| Formula | Symmetry | Functional | Remark | Result |
|---|---|---|---|---|
| CaSb | #194 | DFT (r2SCAN) | - | magnetic moment per atom 0.00 μB/atom |
| Al(111) (Fm3̄m) on CsBr(110) (Pm3̄m) | - | r2SCAN+rVV10 | this method failed a lab check: work of separation | work of separation W_sep 0.297 J/m2 |
| Cmc21 Si2N2O(110) on Pcca BiGaO3(100) | - | r2SCAN+rVV10 | - | work of separation W_sep 2.42 J/m2; shortest interfacial contact distance 1.62 Å; potential step due to the interface dipole 1.19 eV |
| NbRu(101) (P4/mmm) contact to CdF₂(110) (Fm3̄m) | - | r2SCAN+rVV10 with HSE06 band edges | this method failed a lab check: a barrier's change between two metals on one substrate | n-type barrier height 0.117 eV; p-type barrier height 5.11 eV |
| I4/mcm Mo2B(001) on Fm-3m NaCl(100) | - | r2SCAN+rVV10 | - | shortest interfacial contact distance 2.81 Å; potential step due to the interface dipole 2.06 eV |
| La₂Zr₂O₇(110) (Fd3̄m) on La₂TiO₅(001) (Pnma) | - | r2SCAN+rVV10 | - | work of separation W_sep 1.77 J/m2; shortest interfacial contact distance 1.92 Å; potential step due to the interface dipole 0.255 eV |
| ZnSe(110) (F4̄3m) deposited on Sb₂S₃(100) (Pnma) | - | r2SCAN+rVV10 with HSE06 band edges | - | valence band offset (ZnSe relative to Sb₂S₃) 0.572 eV; conduction band offset (ZnSe relative to Sb₂S₃) 1.13 eV |
| RbCl(100) (Fm3̄m) deposited on RhF₃(101̄4) (R3̄c) | - | r2SCAN+rVV10 with HSE06 band edges | - | valence band offset (RbCl relative to RhF₃) -1.39 eV; conduction band offset (RbCl relative to RhF₃) 1.70 eV |
| Au(100) (Fm3̄m) on PbBr₂(100) (Pnma), lattice match 3 | - | r2SCAN+rVV10 | - | shortest interfacial contact distance 2.71 Å; potential step due to the interface dipole -0.00945 eV |
| β-Ga₂O₃/β-AlGaO₃ heterojunction, (2̄01) orientation, at the in-plane lattice constant of β-Al₀.₅Ga₁.₅O₃ | - | a dielectric-dependent hybrid + spin-orbit coupling | - | conduction band offset (β-AlGaO₃ relative to β-Ga₂O₃) 0.866 eV; calculated band gap of β-Ga₂O₃ 5.16 eV; calculated band gap of β-AlGaO₃ 6.23 eV |
| PbZr₀.₅Ti₀.₅O₃/KTa₀.₅Sb₀.₅O₃ heterojunction, (001) orientation, at the in-plane lattice constant of YLuO₃ | - | a dielectric-dependent hybrid + spin-orbit coupling | - | valence band offset (PbZr₀.₅Ti₀.₅O₃ relative to KTa₀.₅Sb₀.₅O₃) 1.19 eV; calculated band gap of PbZr₀.₅Ti₀.₅O₃ 3.16 eV; calculated band gap of KTa₀.₅Sb₀.₅O₃ 4.40 eV |
| AuPt on amorphous SiO2 | - | DFT (r2SCAN) | a learned potential made the glass | effective work function 5.04 eV; work function of the metal surface exposed by separating the interface 5.28 eV; unrelaxed W_sep 0.229 J/m2 |